Simulation summary

revTPSS gives Pt2Pd3RuSi3 [Pm] (-0.75% uniaxial strain along [100]) a density of states within about 0.2 eV of the Fermi level of 0.406 states/eV per atom.
optB88-vdW predicts that PbSiP2 [R3m] (-1.6% biaxial strain in the (0001) plane) has a volume of 26.6 Å³/atom.
MACE-MPA-0 (machine-learned potential) gives YInB2N4 [Cm] (remark: without LO-TO splitting) a highest zone-center phonon frequency of 1222 cm-1.
DFT-PBE gives HfMoN2 [Imm2] a lattice constant a of 2.997 Å, a lattice constant b of 11.58 Å, a lattice constant c of 5.087 Å, a density of 11.38 g/cm³, a mean distance to the nearest neighbour of 2.210 Å and a shortest distance from N to its first shell of neighbours of 2.193 Å.
SevenNet-0+D3(BJ) (machine-learned potential) gives cubic Pb2SnTiO6 [Fm-3m, no. 225] a volume of 13.0 Å³/atom.
PBE0 gives tetragonal Na2CsScF6 [I4/m, no. 87] a calculated band gap of 7.76 eV.
DFT-r2SCAN predicts that hcp magnesium [P63/mmc, no. 194] (+2% biaxial strain in the (0001) plane) has a density of states within about 0.2 eV of the Fermi level of 0.377 states/eV per atom, a mean Fermi velocity of 10.23 10⁵ m/s, an energy relative to the unstrained cell of 5.091 meV/atom and a mean in-plane stress, positive in tension of 1.821 GPa.
DFT (LDA) predicts that monoclinic ordered Mg0.5Zn0.5Cl2 [C2/m, no. 12] (+3.6% biaxial strain in the (100) plane) has a mean electron effective mass of 0.40 m_e.
PET-OMat-S+D3(BJ) (machine-learned potential) gives K2Ag2SeTe [P4mm] (+0.8% uniaxial strain along [001]) a lowest optical phonon at the zone centre (negative if imaginary) of 34.87 cm⁻¹.
Measurements on Cu (Fm-3m) find a longitudinal speed of sound of 5010 m/s (298 K, rolled), a transverse speed of sound of 2260 m/s (mean value) and a Debye temperature of 315 K (3-layer polytype, calorimetric, fitted where Cm = half of 3R). DFT-PBEsol gives Cu [Fm-3m] (remark: doubtful) a longitudinal speed of sound in a polycrystal of 5.201 km/s, a transverse speed of sound in a polycrystal of 2.559 km/s and an elastic Debye temperature of 381.3 K.
HSE03 predicts that tetragonal KLiTe [P4/nmm, no. 129] (+2% biaxial strain in the (001) plane) has a calculated band gap of 2.97 eV.
DFT-PBEsol gives trigonal AgIr3Ni2 [P3m1, no. 156] (on the lattice of RuIr3Ni2) a mean distance to the nearest neighbour of 2.503 Å and a mean distance from the Ag site to its 12 nearest neighbours of 2.740 Å.